First-principles data

When Cs2S (Fm-3m, no. 225) is calculated with MS0, the formation enthalpy is -1.16 eV atom⁻¹. Measurements on Cs2S (Pnma) find a formation enthalpy of -339 kJ/mol (298 K).

We ran GGA-PBEsol on Zr3NbPd4Ga4 (Cm, no. 8) and found that its formation enthalpy is -0.61 eV atom⁻¹.

When RuAu3 (Pm-3m) is calculated with HSE, the formation enthalpy is 0.56 eV atom⁻¹.

We ran r2SCAN+rVV10 on ZnCP2 (C2/m, no. 12) and found that its formation enthalpy is 0.53 eV atom⁻¹.

We ran rVV10 on SrPbCu2O2Te2 (P3m1, no. 156) and found that its formation enthalpy is -0.99 eV atom⁻¹.

We ran PET-OMAD-S+D3(BJ) (machine-learned potential) on ordered MgTe0.5Se0.5 (P4/nmm, no. 129) (SL with (m, n) = (4, 4)) and found that its formation enthalpy is -1.04 eV atom⁻¹.

We ran DFT-LDA on Na2LiRhH6 (Fm-3m, no. 225) and found that its formation enthalpy is -0.49 eV atom⁻¹.

When LuNbS4 (P2/c, no. 13) is calculated with OFR2, the formation enthalpy is -1.43 eV atom⁻¹.

When ordered In0.4Sc0.4Al0.2N (R3m, no. 160) is calculated with GGA-PBEsol, the formation enthalpy is -0.96 eV atom⁻¹.

We ran GGA-PBEsol on MoHfTaC3 (Imm2, no. 44) and found that its formation enthalpy is -0.55 eV atom⁻¹.

We ran PBEsol+D3(BJ) on ordered Ga0.25Al0.75P0.25Sb0.75 (Cm, no. 8) (remark: doubtful: it includes the strain energy of another functional's geometry) and found that its formation enthalpy is -0.11 eV atom⁻¹.

When Ca3SnS4 (P4/mmm, no. 123) is calculated with rev-vdW-DF2, the formation enthalpy is -1.90 eV atom⁻¹.

When La5LiS8 (I-4, no. 82) is calculated with GGA-PBEsol, the formation enthalpy is -2.16 eV atom⁻¹.

We ran r2SCAN+SOC on YLu3Sb2Te2 (Cm, no. 8) and found that its formation enthalpy is -1.35 eV atom⁻¹.

We ran r²SCAN on CsKLiBi (R3m, no. 160) and found that its formation enthalpy is -0.49 eV atom⁻¹.

When Fr2LuAgI3Br3 (Fmm2, no. 42) is calculated with r²SCAN, the formation enthalpy is -1.71 eV atom⁻¹.

When Y2HfO3 (I4/mmm, no. 139) is calculated with GGA-PBEsol, the formation enthalpy is -2.64 eV atom⁻¹.

When Rb3AuI4 (Cmmm, no. 65) is calculated with GGA-PBEsol, the formation enthalpy is -1.17 eV atom⁻¹.

We ran r2SCAN-L on ZrTaMo2Ge2 (P4mm, no. 99) and found that its formation enthalpy is -0.30 eV atom⁻¹.

We ran GGA-PBEsol on Zn2La2CuAgP4 (Cm, no. 8) and found that its formation enthalpy is -0.77 eV atom⁻¹.

We ran GGA-PBEsol on TlCu3SeS (C2/m, no. 12) and found that its formation enthalpy is -0.20 eV atom⁻¹.

When Li2HgSiS2Se2 (Fmm2, no. 42) is calculated with DFT-LDA, the formation enthalpy is -0.84 eV atom⁻¹.

We ran r²SCAN on YScCu2 (P4/mmm, no. 123) and found that its formation enthalpy is -0.25 eV atom⁻¹.

When Ti5WGa2 (I4/mmm) is calculated with r2SCAN+SOC, the formation enthalpy is -0.30 eV atom⁻¹.